DFT results

crystal  symmetry  method  average distance from Ir to its 4 nearest neighbors [Å]
Ca2La2Ir3RuSn4  Fmm2, no. 42  r²SCAN  2.713